Computed values

Calculations on Co$_4$InO$_8$ (Cm) with r2SCAN+U yield a cell volume per atom of 10.5 Å³/atom. With r2SCAN, we obtain for Cu$_9$HoMg$_2$ (P6$_3$/mmc) a K$_0$ of 114 GPa.